Relaxed structures from a DFT study of interstitial O at the Si core of the basal 30° Shockley partial in SiC (P63mc)

They can include metastable forms and reference structures, such as a clean host or a free molecule. Learned potentials proposed many of the starting structures, and made any amorphous part.

The defect in the dipole's cell (C448OSi448), relaxed in r2SCAN:
897
Lattice="19.1785 -20.1684 -0.681 18.2296 20.1684 0.7312 0 0 12.3107" pbc="T T T"
C 20.662 -0.318 0.046
Si 17.141 0.311 0.042
C 15.392 -0.33 0.094
Si 11.868 0.266 0.051
C 17.276 -17.955 0.18
Si 20.839 -17.332 0.188
C 20.89 -15.442 0.243
Si 19.097 -4.733 0.237
C 19.036 -2.839 0.171
C 24.427 -2.801 0.207
Si 15.488 -2.219 0.199
Si 20.796 -2.206 0.153
Si 26.211 -2.142 0.243
C 15.559 -15.431 0.273
Si 19.118 -14.808 0.252
C 19.143 -12.913 0.286
C 24.503 -12.928 0.313
Si 15.589 -12.285 0.318
Si 20.927 -12.291 0.289
C 15.593 -10.401 0.322
C 20.931 -10.401 0.303
Si 17.37 -9.771 0.301
Si 22.713 -9.768 0.326
C 17.361 -7.879 0.287
C 22.701 -7.869 0.324
Si 15.581 -7.26 0.3
Si 20.914 -7.249 0.29
C 15.56 -5.375 0.275
C 20.887 -5.36 0.254
Si 13.78 -4.755 0.314
Si 24.467 -4.704 0.291
C 13.739 -2.862 0.279
Si 10.248 -2.318 0.338
C 13.811 -12.9 0.357
C 10.256 -10.387 0.425
C 26.288 -10.405 0.386
Si 12.037 -9.772 0.373
C 12.032 -7.89 0.356
Si 10.252 -7.284 0.417
Si 26.28 -7.22 0.398
C 10.248 -5.412 0.422
C 26.272 -5.313 0.371
Si 28.071 -9.77 0.451
C 28.065 -7.857 0.477
Si 8.478 -4.784 0.496
Si 29.887 -4.695 0.542
C 8.485 -2.906 0.535
C 31.667 -5.346 0.592
C 29.923 -2.791 0.599
Si 4.998 -2.222 0.648
Si 8.667 0.248 0.592
C 3.22 -2.845 0.662
Si 31.74 -2.185 0.682
C 5.075 -0.328 0.746
C 31.839 -0.289 0.825
Si 3.328 0.312 0.773
Si 35.426 0.323 0.823
Si 30.08 0.362 0.888
C 3.428 2.202 0.869
Si 7.052 2.787 0.937
Si 33.748 2.849 0.946
C 8.848 2.114 0.99
C 30.202 2.244 1.004
C 7.092 4.684 0.995
Si 5.305 5.337 0.962
Si 7.113 7.859 1.041
Si 28.465 2.908 1.121
C 28.483 4.788 1.149
Si 10.699 5.297 1.124
Si 32.026 5.379 1.057
C 10.691 7.212 1.125
Si 26.712 5.411 1.241
C 26.712 7.292 1.232
Si 12.473 7.853 1.207
Si 28.488 7.909 1.168
C 12.464 9.754 1.216
Si 24.926 10.399 1.228
C 24.928 12.281 1.223
Si 12.47 12.925 1.246
C 24.988 2.26 1.325
C 12.499 4.684 1.262
C 23.181 4.753 1.33
Si 16.078 5.35 1.333
Si 21.404 5.373 1.35
C 16.053 7.247 1.286
C 21.385 7.265 1.313
Si 17.829 7.876 1.308
Si 23.155 7.895 1.287
C 17.818 9.766 1.294
C 23.15 9.775 1.266
Si 14.248 10.391 1.262
Si 19.597 10.398 1.294
C 14.251 12.293 1.28
C 19.603 12.292 1.299
Si 17.827 12.915 1.307
Si 23.158 12.908 1.269
C 17.851 14.805 1.336
C 23.173 14.791 1.3
Si 16.08 15.439 1.333
Si 21.409 15.43 1.335
C 14.341 2.19 1.43
C 19.701 2.215 1.445
Si 12.525 2.786 1.359
Si 17.915 2.838 1.439
Si 23.215 2.866 1.385
C 17.865 4.727 1.366
C 16.132 17.334 1.39
Si 17.923 17.964 1.409
C 23.335 -0.292 1.549
Si 25.082 0.368 1.485
C 18.006 19.859 1.485
C 18.042 -0.324 1.593
Si 14.452 0.299 1.608
Si 19.782 0.319 1.563
C 19.936 -17.959 1.712
Si 18.173 -17.327 1.727
C 16.386 -2.847 1.74
C 21.719 -2.825 1.709
Si 18.14 -2.212 1.698
Si 23.488 -2.179 1.709
C 12.662 -0.351 1.699
C 18.22 -15.438 1.784
Si 16.453 -14.802 1.812
Si 21.795 -14.816 1.793
C 16.475 -12.91 1.847
C 21.82 -12.917 1.826
Si 18.255 -12.289 1.83
Si 23.608 -12.296 1.85
C 18.26 -10.402 1.838
Si 20.038 -9.77 1.839
C 14.694 -7.879 1.847
C 20.028 -7.875 1.829
Si 18.245 -7.254 1.82
C 18.22 -5.367 1.788
C 23.574 -5.342 1.828
Si 16.437 -4.74 1.798
Si 21.775 -4.722 1.785
C 27.186 -2.739 1.839
Si 12.826 -2.233 1.811
Si 12.926 -12.272 1.904
C 12.928 -10.395 1.902
C 23.61 -10.4 1.871
Si 14.703 -9.769 1.864
Si 25.393 -9.764 1.917
C 25.384 -7.854 1.926
Si 12.913 -7.264 1.883
Si 23.593 -7.237 1.866
C 12.893 -5.378 1.869
Si 11.112 -4.757 1.944
Si 27.181 -4.665 1.915
Si 9.364 -9.772 1.972
C 9.361 -7.896 1.961
Si 7.588 -7.275 2.022
Si 28.963 -7.226 2.033
C 7.597 -5.4 2.045
C 28.97 -5.32 2.049
C 11.065 -2.831 1.952
Si 5.837 -4.75 2.104
Si 7.665 -2.259 2.117
Si 29.014 -2.146 2.137
Si 32.58 -4.721 2.152
C 5.875 -2.857 2.162
C 32.633 -2.824 2.211
Si 2.348 -2.209 2.211
C 7.827 -0.367 2.195
Si 34.433 -2.2 2.253
C 2.422 -0.314 2.288
C 34.525 -0.304 2.344
Si 0.671 0.319 2.307
Si 6.027 0.287 2.275
C 29.149 -0.258 2.406
Si 32.768 0.334 2.367
C 6.127 2.174 2.443
Si 4.346 2.819 2.426
C 32.85 2.224 2.474
Si 31.098 2.868 2.539
C 4.397 4.712 2.485
Si 9.782 2.727 2.621
C 9.793 4.645 2.626
C 31.131 4.755 2.597
Si 8.002 5.309 2.559
C 8.009 7.221 2.585
C 27.586 2.368 2.68
Si 29.372 5.415 2.67
C 29.379 7.295 2.691
Si 9.793 7.849 2.654
C 9.787 9.755 2.68
Si 11.569 10.393 2.746
Si 25.834 2.927 2.83
C 25.823 4.797 2.803
Si 13.397 5.33 2.803
C 13.376 7.231 2.762
C 24.043 7.283 2.824
Si 15.155 7.866 2.813
Si 25.819 7.903 2.777
C 15.144 9.76 2.807
C 20.486 9.77 2.832
C 25.816 9.777 2.757
Si 16.926 10.394 2.83
Si 22.263 10.401 2.811
C 11.568 12.301 2.771
C 16.931 12.291 2.841
C 22.267 12.29 2.811
Si 15.152 12.916 2.828
Si 20.495 12.914 2.839
C 11.608 2.136 2.9
C 22.355 2.228 2.949
C 15.192 4.714 2.873
C 20.529 4.736 2.902
Si 18.747 5.36 2.897
Si 24.052 5.399 2.852
C 18.722 7.255 2.854
Si 20.495 7.884 2.85
C 15.177 14.808 2.857
C 20.516 14.801 2.868
Si 18.748 15.435 2.884
C 18.795 17.33 2.939
C 25.937 -0.29 2.995
C 17.037 2.206 2.988
Si 15.24 2.824 2.958
Si 20.576 2.846 2.968
C 15.4 -0.334 3.143
C 20.691 -0.314 3.112
Si 17.145 0.311 3.106
Si 22.436 0.332 3.073
Si 27.582 0.553 3.081
C 19.043 -2.836 3.249
Si 20.807 -2.202 3.229
C 17.276 -17.955 3.253
Si 20.84 -17.333 3.264
C 15.559 -15.429 3.347
C 20.891 -15.443 3.321
Si 19.117 -14.808 3.329
C 20.891 -5.357 3.33
Si 19.099 -4.73 3.315
C 13.739 -2.866 3.337
C 24.424 -2.805 3.281
Si 15.488 -2.222 3.266
Si 26.201 -2.14 3.298
Si 11.792 0.255 3.3
C 13.81 -12.896 3.431
C 19.143 -12.913 3.363
C 24.501 -12.926 3.391
Si 15.589 -12.284 3.393
Si 20.927 -12.291 3.366
C 15.594 -10.401 3.397
C 20.932 -10.4 3.38
Si 12.038 -9.771 3.448
Si 17.37 -9.771 3.378
Si 22.713 -9.767 3.403
C 12.033 -7.89 3.433
C 17.361 -7.879 3.363
C 22.703 -7.866 3.401
Si 15.582 -7.26 3.377
Si 20.915 -7.247 3.367
C 15.56 -5.375 3.35
C 26.275 -5.305 3.445
Si 13.781 -4.757 3.387
Si 24.467 -4.701 3.367
C 10.258 -10.386 3.5
C 26.288 -10.405 3.464
Si 28.071 -9.769 3.529
Si 10.252 -7.285 3.485
Si 26.282 -7.216 3.475
C 10.247 -5.415 3.492
C 28.065 -7.856 3.555
Si 8.475 -4.79 3.584
Si 29.893 -4.698 3.617
C 8.473 -2.917 3.646
Si 10.228 -2.316 3.599
C 31.671 -5.349 3.668
C 3.22 -2.845 3.734
C 29.938 -2.799 3.669
Si 4.999 -2.222 3.717
Si 31.753 -2.188 3.753
C 5.084 -0.327 3.79
Si 3.331 0.311 3.829
Si 8.594 0.262 3.841
C 31.883 -0.293 3.89
Si 35.429 0.323 3.897
C 3.43 2.201 3.944
Si 30.141 0.349 3.955
Si 7.037 2.802 4.022
Si 33.748 2.851 4.017
Si 5.301 5.342 4.041
C 8.813 2.138 4.086
C 30.208 2.248 4.077
C 7.084 4.694 4.074
Si 32.025 5.384 4.129
Si 7.112 7.859 4.119
C 10.218 -0.506 4.162
Si 28.482 2.969 4.198
C 28.496 4.829 4.228
Si 10.701 5.297 4.198
C 10.691 7.212 4.201
Si 28.49 7.911 4.241
C 12.504 4.689 4.333
Si 26.714 5.422 4.318
C 26.712 7.299 4.309
Si 12.474 7.853 4.285
C 12.465 9.754 4.294
C 23.15 9.776 4.345
Si 14.249 10.39 4.34
Si 24.927 10.4 4.304
C 24.929 12.282 4.299
Si 12.471 12.924 4.323
Si 23.158 12.908 4.345
C 25.001 2.244 4.402
Si 12.538 2.797 4.43
C 17.867 4.724 4.444
C 23.186 4.751 4.408
Si 16.078 5.348 4.411
Si 21.408 5.37 4.429
C 16.053 7.245 4.365
C 21.386 7.263 4.392
Si 17.829 7.875 4.386
Si 23.156 7.896 4.366
C 17.818 9.765 4.372
Si 19.597 10.398 4.372
C 14.252 12.292 4.358
C 19.603 12.292 4.377
Si 17.827 12.915 4.385
C 17.852 14.805 4.414
C 23.173 14.792 4.372
Si 16.08 15.439 4.41
Si 21.409 15.431 4.41
Si 25.054 0.334 4.529
C 14.357 2.192 4.502
C 19.708 2.214 4.524
Si 17.918 2.834 4.518
Si 23.229 2.86 4.466
C 16.132 17.335 4.467
Si 17.923 17.964 4.487
C 23.326 -0.303 4.625
Si 19.807 0.318 4.641
C 18.008 19.859 4.563
C 18.045 -0.32 4.672
Si 14.535 0.298 4.672
C 19.937 -17.96 4.789
Si 18.173 -17.329 4.804
C 16.38 -2.842 4.818
C 21.723 -2.827 4.785
Si 18.141 -2.209 4.776
Si 23.494 -2.185 4.786
C 12.846 -0.366 4.757
C 18.219 -15.439 4.861
Si 16.451 -14.802 4.889
Si 21.792 -14.812 4.871
C 16.473 -12.909 4.925
C 21.819 -12.915 4.904
Si 18.254 -12.289 4.907
Si 23.607 -12.296 4.928
C 18.26 -10.401 4.916
C 23.61 -10.4 4.948
Si 14.709 -9.773 4.942
Si 20.038 -9.769 4.917
C 14.705 -7.891 4.925
C 20.027 -7.873 4.906
Si 18.244 -7.252 4.898
Si 23.594 -7.235 4.944
C 12.926 -5.417 4.946
C 18.219 -5.364 4.865
C 23.576 -5.341 4.906
Si 16.434 -4.737 4.876
Si 21.777 -4.721 4.862
C 27.211 -2.733 4.905
Si 12.871 -2.26 4.885
Si 12.93 -12.265 4.982
C 12.931 -10.389 4.98
Si 25.393 -9.762 4.994
C 9.365 -7.889 5.039
C 25.386 -7.85 5.003
Si 12.93 -7.284 4.961
Si 11.152 -4.837 5.019
Si 27.191 -4.659 4.987
C 11.165 -3.008 5.022
Si 9.366 -9.769 5.05
Si 7.588 -7.278 5.101
Si 28.965 -7.225 5.111
C 7.589 -5.405 5.125
C 28.976 -5.32 5.126
Si 5.827 -4.756 5.183
Si 32.581 -4.722 5.23
C 5.842 -2.87 5.241
Si 7.601 -2.251 5.199
Si 29.056 -2.159 5.212
C 32.635 -2.824 5.29
Si 2.355 -2.209 5.289
Si 34.435 -2.199 5.331
C 7.614 -0.358 5.295
C 2.441 -0.314 5.364
C 34.54 -0.305 5.42
Si 0.679 0.318 5.384
Si 5.929 0.303 5.367
Si 32.792 0.335 5.442
C 29.296 -0.291 5.502
Si 27.634 0.541 5.466
C 6.102 2.188 5.523
C 32.86 2.227 5.547
Si 4.335 2.831 5.506
Si 31.112 2.879 5.609
C 4.39 4.72 5.563
Si 8.004 5.31 5.636
Si 9.801 2.74 5.689
C 9.798 4.653 5.703
C 31.137 4.765 5.67
Si 29.385 5.445 5.745
C 8.009 7.221 5.663
Si 9.794 7.849 5.731
C 27.632 2.383 5.769
C 13.375 7.229 5.841
C 29.384 7.314 5.768
C 9.788 9.755 5.758
C 25.817 9.781 5.836
Si 11.57 10.393 5.823
C 11.569 12.301 5.848
C 10.243 -0.515 5.901
Si 25.862 2.915 5.907
C 25.834 4.792 5.877
Si 13.395 5.326 5.884
Si 24.06 5.394 5.93
C 18.724 7.254 5.932
C 24.046 7.281 5.902
Si 15.155 7.865 5.891
Si 20.497 7.882 5.928
Si 25.82 7.906 5.855
C 15.144 9.759 5.885
C 20.487 9.769 5.909
Si 16.926 10.394 5.908
Si 22.263 10.402 5.888
C 16.931 12.291 5.919
C 22.268 12.291 5.889
Si 15.152 12.916 5.906
Si 20.496 12.915 5.916
C 15.177 14.809 5.935
C 20.517 14.802 5.946
C 26.024 -0.289 6.01
C 11.638 2.155 5.96
C 22.372 2.224 6.029
Si 15.237 2.823 6.038
Si 20.589 2.842 6.047
C 15.191 4.713 5.953
C 20.534 4.732 5.98
Si 18.751 5.359 5.975
Si 18.75 15.436 5.962
C 18.798 17.331 6.017
C 17.036 2.206 6.068
C 20.723 -0.311 6.199
Si 11.867 0.266 6.206
Si 17.146 0.311 6.2
Si 22.491 0.328 6.174
C 17.277 -17.956 6.333
Si 20.837 -17.333 6.344
C 19.049 -2.833 6.325
Si 20.817 -2.199 6.306
C 15.394 -0.329 6.251
C 15.558 -15.431 6.427
C 20.889 -15.443 6.399
Si 19.116 -14.809 6.407
C 19.142 -12.914 6.441
Si 20.926 -12.291 6.444
C 17.361 -7.879 6.442
Si 20.916 -7.247 6.444
C 15.56 -5.374 6.431
C 20.892 -5.356 6.406
Si 19.102 -4.728 6.392
Si 24.472 -4.696 6.443
C 13.74 -2.862 6.435
C 24.438 -2.8 6.353
Si 15.489 -2.218 6.355
Si 26.218 -2.123 6.355
C 13.809 -12.896 6.511
C 24.503 -12.928 6.468
Si 15.588 -12.284 6.473
C 15.594 -10.401 6.477
C 20.931 -10.401 6.458
C 26.289 -10.405 6.541
Si 12.038 -9.77 6.528
Si 17.37 -9.771 6.456
Si 22.712 -9.768 6.48
C 12.033 -7.889 6.511
C 22.702 -7.869 6.475
Si 15.582 -7.259 6.455
C 26.281 -5.297 6.521
Si 13.78 -4.754 6.469
Si 10.248 -2.318 6.494
C 10.258 -10.386 6.58
Si 28.071 -9.768 6.607
C 28.066 -7.855 6.632
Si 10.252 -7.284 6.572
Si 26.284 -7.211 6.552
C 10.248 -5.413 6.577
C 31.671 -5.348 6.748
Si 8.478 -4.785 6.651
Si 29.893 -4.698 6.698
C 8.485 -2.906 6.691
Si 8.667 0.248 6.747
C 3.219 -2.845 6.818
C 29.939 -2.803 6.759
Si 4.997 -2.222 6.804
Si 31.758 -2.185 6.835
C 5.074 -0.328 6.902
Si 3.326 0.312 6.928
C 31.924 -0.291 6.967
Si 35.43 0.322 6.978
Si 30.199 0.363 7.007
C 3.427 2.202 7.025
C 8.848 2.115 7.145
C 30.238 2.264 7.146
Si 7.051 2.787 7.092
Si 33.749 2.849 7.097
Si 5.305 5.337 7.117
C 7.092 4.684 7.151
Si 32.025 5.383 7.209
Si 7.113 7.859 7.196
Si 28.522 3.01 7.257
C 28.509 4.857 7.294
Si 10.699 5.297 7.279
C 10.691 7.212 7.28
Si 28.491 7.911 7.323
C 12.499 4.684 7.417
Si 26.718 5.424 7.394
C 16.054 7.246 7.442
C 26.712 7.301 7.388
Si 12.473 7.854 7.363
Si 23.157 7.895 7.443
C 12.465 9.755 7.372
C 17.819 9.765 7.449
C 23.151 9.775 7.422
Si 14.249 10.391 7.417
Si 19.597 10.398 7.449
Si 24.927 10.4 7.383
C 14.252 12.292 7.436
C 24.928 12.281 7.378
Si 12.471 12.925 7.401
Si 23.158 12.908 7.425
C 25.034 2.264 7.482
Si 12.525 2.786 7.513
Si 23.248 2.853 7.543
C 17.868 4.725 7.521
C 23.192 4.747 7.487
Si 16.08 5.35 7.488
Si 21.412 5.368 7.506
C 21.388 7.262 7.469
Si 17.83 7.875 7.463
C 19.603 12.292 7.455
Si 17.827 12.915 7.462
C 17.852 14.805 7.491
C 23.173 14.791 7.455
Si 16.08 15.439 7.489
Si 21.409 15.431 7.49
C 16.132 17.335 7.546
C 14.341 2.19 7.584
C 19.708 2.213 7.597
Si 17.92 2.836 7.592
Si 17.923 17.964 7.565
C 18.008 19.859 7.641
C 18.059 -0.322 7.744
C 23.457 -0.282 7.727
Si 19.809 0.317 7.709
Si 25.342 0.381 7.653
Si 14.451 0.299 7.763
C 19.934 -17.96 7.868
Si 18.171 -17.328 7.884
C 18.218 -15.439 7.94
Si 21.795 -14.816 7.948
C 18.222 -5.365 7.941
Si 21.781 -4.718 7.937
C 16.391 -2.846 7.894
C 21.734 -2.819 7.861
Si 18.147 -2.21 7.851
Si 23.513 -2.169 7.858
C 12.661 -0.351 7.854
Si 16.45 -14.803 7.969
C 16.473 -12.911 8.003
C 21.82 -12.917 7.981
Si 18.253 -12.29 7.985
Si 23.608 -12.296 8.005
C 18.26 -10.402 7.994
C 23.61 -10.399 8.025
Si 14.704 -9.768 8.02
Si 20.038 -9.77 7.994
C 14.694 -7.878 8.003
C 20.028 -7.875 7.983
Si 12.913 -7.264 8.039
Si 18.246 -7.253 7.975
Si 23.593 -7.241 8.017
C 12.893 -5.378 8.024
C 23.574 -5.352 7.975
Si 16.439 -4.738 7.952
C 27.185 -2.697 8.006
Si 12.826 -2.233 7.966
Si 12.929 -12.268 8.063
C 12.93 -10.393 8.058
Si 9.365 -9.773 8.129
Si 25.394 -9.763 8.07
C 9.362 -7.897 8.117
C 25.386 -7.851 8.078
Si 11.112 -4.757 8.1
Si 27.185 -4.649 8.068
C 11.065 -2.831 8.107
Si 7.589 -7.276 8.177
Si 28.962 -7.223 8.189
C 7.597 -5.4 8.2
C 28.969 -5.315 8.205
Si 5.837 -4.75 8.259
Si 32.58 -4.719 8.309
C 5.875 -2.856 8.317
Si 7.664 -2.259 8.272
Si 29.035 -2.119 8.277
C 32.634 -2.822 8.372
Si 2.347 -2.209 8.367
Si 34.435 -2.199 8.413
C 7.827 -0.367 8.35
C 2.421 -0.314 8.445
Si 6.026 0.287 8.431
Si 27.696 0.68 8.418
C 34.539 -0.305 8.509
C 29.309 -0.236 8.501
Si 0.669 0.318 8.465
Si 32.788 0.334 8.533
C 6.127 2.174 8.598
C 32.863 2.224 8.633
Si 4.346 2.819 8.581
C 4.396 4.712 8.64
Si 31.116 2.875 8.693
Si 8.002 5.309 8.714
C 8.009 7.221 8.74
C 27.68 2.47 8.824
Si 9.782 2.727 8.776
C 9.793 4.646 8.782
C 31.135 4.761 8.755
Si 29.382 5.434 8.836
Si 9.793 7.85 8.809
C 9.787 9.756 8.835
C 13.376 7.232 8.917
C 29.382 7.306 8.854
Si 25.82 7.905 8.934
C 25.816 9.778 8.914
Si 11.569 10.394 8.901
C 11.567 12.303 8.926
Si 25.879 2.93 8.979
C 15.192 4.714 9.027
C 25.834 4.8 8.965
Si 13.397 5.33 8.958
Si 24.059 5.397 9.008
C 18.723 7.254 9.009
C 24.046 7.282 8.981
Si 15.155 7.867 8.968
Si 20.496 7.883 9.005
C 15.144 9.76 8.963
C 20.487 9.769 8.987
Si 16.926 10.395 8.985
Si 22.263 10.401 8.966
C 16.931 12.292 8.997
C 22.267 12.29 8.966
Si 15.152 12.917 8.984
Si 20.495 12.914 8.994
C 15.177 14.809 9.013
C 20.516 14.801 9.023
Si 18.748 15.436 9.04
C 11.607 2.136 9.056
C 17.037 2.206 9.14
C 22.362 2.225 9.099
Si 15.24 2.824 9.112
Si 20.581 2.843 9.119
C 20.531 4.733 9.057
Si 18.749 5.359 9.052
C 18.794 17.33 9.096
Si 22.467 0.328 9.211
C 15.401 -0.334 9.294
C 20.708 -0.314 9.262
Si 17.147 0.31 9.254
C 17.276 -17.956 9.415
Si 20.839 -17.333 9.42
C 19.046 -2.835 9.403
C 24.39 -2.843 9.44
Si 15.489 -2.222 9.419
Si 20.812 -2.202 9.379
C 25.81 -0.418 9.442
C 15.558 -15.432 9.508
C 20.891 -15.443 9.476
Si 19.117 -14.809 9.485
C 19.143 -12.914 9.519
C 24.501 -12.925 9.546
Si 20.927 -12.291 9.521
C 20.932 -10.401 9.535
Si 17.37 -9.771 9.533
C 17.361 -7.879 9.518
Si 15.582 -7.26 9.532
Si 20.916 -7.248 9.52
C 15.561 -5.375 9.505
C 20.892 -5.358 9.482
Si 13.781 -4.757 9.542
Si 19.101 -4.73 9.469
Si 24.45 -4.724 9.52
C 13.74 -2.866 9.491
Si 26.168 -2.242 9.509
Si 11.791 0.255 9.454
C 13.809 -12.899 9.591
Si 15.588 -12.285 9.55
C 15.594 -10.402 9.552
C 26.288 -10.405 9.619
Si 12.038 -9.771 9.605
Si 22.713 -9.768 9.558
C 12.033 -7.89 9.588
C 22.703 -7.868 9.555
Si 10.252 -7.285 9.64
Si 26.282 -7.216 9.628
C 10.247 -5.415 9.648
C 26.273 -5.302 9.6
C 10.258 -10.387 9.66
Si 28.07 -9.769 9.684
C 28.065 -7.856 9.71
Si 8.475 -4.79 9.74
C 31.666 -5.343 9.825
Si 29.886 -4.69 9.771
C 8.473 -2.917 9.801
C 29.927 -2.784 9.825
Si 10.228 -2.316 9.754
C 3.22 -2.845 9.889
Si 4.999 -2.222 9.873
Si 31.748 -2.183 9.914
C 5.084 -0.327 9.945
O 27.156 0.12 9.968
Si 3.331 0.311 9.985
Si 8.594 0.262 9.997
C 31.879 -0.289 10.057
Si 35.426 0.322 10.063
Si 30.14 0.368 10.092
C 3.43 2.201 10.099
C 8.813 2.138 10.242
C 30.233 2.254 10.24
Si 7.037 2.802 10.177
Si 33.748 2.848 10.181
C 7.084 4.694 10.23
Si 5.301 5.342 10.196
C 10.218 -0.506 10.317
Si 32.024 5.38 10.292
Si 7.112 7.859 10.274
Si 28.52 2.976 10.356
C 28.502 4.833 10.399
Si 10.701 5.297 10.353
C 10.692 7.212 10.356
Si 12.474 7.853 10.44
Si 28.491 7.909 10.405
C 12.465 9.754 10.449
C 12.504 4.689 10.488
Si 26.719 5.422 10.479
C 16.053 7.246 10.52
C 21.386 7.264 10.547
C 26.713 7.299 10.468
Si 17.829 7.876 10.54
Si 23.156 7.895 10.521
C 17.818 9.765 10.527
C 23.151 9.775 10.5
Si 14.248 10.392 10.495
Si 19.597 10.398 10.527
Si 24.927 10.4 10.46
C 14.25 12.294 10.513
C 19.603 12.292 10.533
C 24.929 12.282 10.455
Si 12.469 12.927 10.479
Si 17.827 12.915 10.54
Si 23.158 12.908 10.5
C 23.173 14.792 10.528
C 24.989 2.236 10.559
Si 12.538 2.797 10.585
Si 23.216 2.865 10.615
C 17.865 4.725 10.598
C 23.184 4.751 10.563
Si 16.077 5.348 10.566
Si 21.405 5.372 10.583
C 17.851 14.805 10.57
Si 16.079 15.439 10.567
Si 21.409 15.431 10.565
C 16.132 17.335 10.626
Si 17.923 17.964 10.645
C 14.357 2.192 10.656
C 19.703 2.214 10.674
Si 17.915 2.834 10.67
C 18.006 19.859 10.725
C 18.037 -0.321 10.82
C 23.248 -0.32 10.831
Si 14.535 0.298 10.824
Si 19.793 0.318 10.784
Si 24.92 0.352 10.831
C 19.938 -17.96 10.946
C 21.707 -2.836 10.947
Si 18.138 -2.21 10.928
Si 23.472 -2.205 10.949
C 12.846 -0.366 10.91
Si 18.174 -17.328 10.962
C 18.22 -15.439 11.018
Si 16.452 -14.803 11.047
Si 21.792 -14.812 11.026
C 18.218 -5.365 11.018
Si 16.433 -4.737 11.03
Si 21.769 -4.728 11.019
C 16.378 -2.843 10.972
Si 12.872 -2.26 11.04
C 16.474 -12.91 11.081
C 21.819 -12.915 11.059
Si 12.928 -12.27 11.142
Si 18.254 -12.289 11.063
Si 23.607 -12.296 11.083
C 12.93 -10.393 11.136
C 18.26 -10.401 11.071
C 23.61 -10.4 11.104
Si 14.708 -9.775 11.097
Si 20.038 -9.77 11.072
Si 25.393 -9.764 11.148
C 14.705 -7.892 11.08
C 20.028 -7.874 11.061
Si 12.93 -7.284 11.116
Si 18.244 -7.253 11.052
Si 23.592 -7.241 11.101
C 12.926 -5.417 11.101
C 23.569 -5.35 11.066
C 27.187 -2.756 11.091
Si 9.366 -9.768 11.207
C 9.364 -7.889 11.195
C 25.385 -7.853 11.157
Si 11.153 -4.837 11.174
Si 27.182 -4.675 11.158
C 11.166 -3.008 11.177
Si 7.587 -7.277 11.256
Si 28.965 -7.226 11.266
C 7.589 -5.405 11.28
C 28.972 -5.32 11.282
Si 5.828 -4.756 11.338
Si 32.577 -4.719 11.386
C 5.843 -2.87 11.397
C 32.628 -2.822 11.45
Si 7.601 -2.251 11.354
Si 2.355 -2.209 11.445
Si 29.026 -2.158 11.36
Si 34.43 -2.199 11.49
C 7.615 -0.358 11.451
C 2.441 -0.314 11.521
Si 0.68 0.318 11.541
Si 5.93 0.303 11.522
C 29.201 -0.266 11.619
C 34.52 -0.305 11.587
Si 32.763 0.333 11.616
Si 27.54 0.492 11.643
C 6.103 2.188 11.678
C 32.855 2.222 11.716
Si 4.336 2.831 11.661
C 4.39 4.72 11.718
Si 9.801 2.74 11.844
Si 31.107 2.868 11.782
C 31.134 4.756 11.837
Si 8.004 5.31 11.791
C 8.009 7.221 11.818
C 27.602 2.315 11.886
C 9.798 4.653 11.858
Si 29.378 5.424 11.922
C 29.382 7.3 11.935
Si 9.794 7.848 11.886
C 9.787 9.755 11.913
C 25.83 4.784 12.033
Si 13.394 5.326 12.039
C 13.375 7.23 11.996
Si 15.154 7.866 12.046
Si 25.82 7.905 12.011
C 15.143 9.76 12.04
C 25.817 9.78 11.992
Si 11.569 10.393 11.978
Si 22.263 10.402 12.043
C 11.568 12.301 12.003
C 22.268 12.291 12.044
C 10.244 -0.515 12.056
C 11.639 2.155 12.115
Si 25.84 2.912 12.062
C 15.19 4.713 12.108
C 20.527 4.736 12.134
Si 18.745 5.361 12.129
Si 24.055 5.394 12.085
C 18.722 7.256 12.087
C 24.046 7.28 12.058
Si 20.495 7.884 12.083
C 20.486 9.77 12.064
Si 16.925 10.394 12.063
C 16.93 12.292 12.074
Si 15.151 12.917 12.062
Si 20.495 12.915 12.071
C 15.175 14.81 12.09
C 20.518 14.802 12.101
Si 18.75 15.436 12.117
C 17.035 2.206 12.223
C 22.347 2.227 12.181
Si 15.236 2.823 12.193
Si 20.57 2.848 12.199
C 18.799 17.331 12.173
C 26.007 -0.257 12.317
Si 22.391 0.331 12.333
